[v2-sregTM] chrome carbide (Cmcm), Ti substituting for Cr (site 2 of 2), sublattice concentration 1/18: density of states within about 0.4 eV of the Fermi level = 0.763 states/eV per atom
[BEEF-vdW] Ca2Zn3In (Cm), Ga substituting for In, 1 in 4: density of states within about 0.4 eV of the Fermi level = 0.490 states/eV per atom
[DFT (PBEsol)] CoPd3Si4 (Pm), Al substituting for Co, sublattice concentration 1/4: density of states within about 0.4 eV of the Fermi level = 0.297 states/eV per atom
[DFT (PBEsol)] CuCoAl (P-62m): density of states within about 0.4 eV of the Fermi level = 0.709 states/eV per atom, spin polarisation near the Fermi level = -29.89 %, largest spin moment on one atom = 0.883 μB
[hybrid DFT (HSE06)] ordered Ba0.5Sr0.5Au3Ga2 (P6/mmm) (remark: doubtful): density of states within about 0.4 eV of the Fermi level = 0.386 states/eV per atom
[WC] Ta5W3 (R32): density of states within about 0.4 eV of the Fermi level = 1.000 states/eV per atom
[hybrid DFT (HSE06)] TaNi4Cu (F-43m), Al substituting for Ni, sublattice concentration 1/16: density of states within about 0.4 eV of the Fermi level = 0.460 states/eV per atom
[BLYP] Ti3IrO (I4/mcm): density of states within about 0.4 eV of the Fermi level = 0.846 states/eV per atom
[hybrid DFT (HSE06)] delta-Pd2Al3, W substituting for Pd, sublattice concentration 1/18: density of states within about 0.4 eV of the Fermi level = 0.267 states/eV per atom
[HSE03] TaSnPt2Se8 (Pm): density of states within about 0.4 eV of the Fermi level = 0.210 states/eV per atom
[DFT (PBEsol)] UNi2Ge2 (I4/mmm), Y substituting for U, sublattice concentration 1/6: density of states within about 0.4 eV of the Fermi level = 1.517 states/eV per atom, spin polarisation near the Fermi level = 9.03 %, net spin moment of the cell = 2.122 μB, largest spin moment on one atom = 1.790 μB
[DFT (r2SCAN)] Sc3Ni8Sn (Cm), neutral Ni vacancy (site 1 of 4), 36-atom host supercell: density of states within about 0.4 eV of the Fermi level = 0.831 states/eV per atom
[DFT-LDA] gamma-TiAl (P4/mmm), Hg substituting for Al, 1 in 16: density of states within about 0.4 eV of the Fermi level = 0.917 states/eV per atom
[DFT (r2SCAN)] cubic niobium stannide, La substituting for Nb, sublattice concentration 1/24: density of states within about 0.4 eV of the Fermi level = 1.026 states/eV per atom
[DFT (r2SCAN)] ordered Ba0.25Sr0.25Ca0.5AuIn (C2/m): density of states within about 0.4 eV of the Fermi level = 0.556 states/eV per atom, energy of mixing from SrCaAu2In2 and BaCaAu2In2 in the P-3m1 structure = 3.057 meV/atom
[DFT (PBEsol)] Hf4NbMoC6 (Amm2): density of states within about 0.4 eV of the Fermi level = 0.423 states/eV per atom